Computed values

VMoCo2Si2 (space group P-4m2), at 1.5 GPa / GGA-PBEsol (remark: doubtful) / DOS within ~0.2 eV of EF 0.957 states/eV per atom